First-principles data

Crystal  Symmetry  System  Theory  Remark  Result
the reaction Rh(acac)(cod)* + O* → Rh(CH3C(O)CHC(CH2)O)(cod)* + OH* on Rh(111) precovered with 5.1 O per nm²  -  1.57 nm² cell, acac: acetylacetonate, cod: 1,5-cyclooctadiene  harmonic transition-state theory on RPBE//rev-vdW-DF2  may be too fast, as any rise to the separated fragments isn't counted  log10 of the forward rate constant in site⁻¹ s⁻¹ at 200 °C and unit coverages 6.3; log10 of the forward rate constant in site⁻¹ s⁻¹ at 300 °C and unit coverages 7.4; log10 of the forward rate constant in site⁻¹ s⁻¹ at 400 °C and unit coverages 8.2
MoP  P-6m2  vacancy-assisted cadmium migration, substituting for Mo, as a complex with a vacant Mo site  PBEsol on r2SCAN geometries  the same calculation in r2SCAN missed its lab check; a structure wasn't relaxed in its final electronic state; a saddle isn't fully relaxed  activation energy for diffusion with a frozen-in vacancy concentration 3.80 eV